Simulation summary

Within r2SCAN meta-GGA, Sc2AsSe [#59] is found to have an ε′(633 nm) of 6.0 and a dielectric loss factor ε″ at 633 nm wavelength of 4.8. Ho7Co6Sn23 [P-3m1] was studied in r2SCAN meta-GGA, where its ε′(633 nm) equals 1.7 and its dielectric loss factor ε″ at 633 nm wavelength equals 31. Y2Pd3Pt3 [#47] was studied in r2SCAN meta-GGA, where its ε′(633 nm) equals 18 and its dielectric loss factor ε″ at 633 nm wavelength equals 21. SrNiGeN [#129] was studied in r2SCAN meta-GGA, where its ε′(633 nm) equals 3.9 and its dielectric loss factor ε″ at 633 nm wavelength equals 9.8.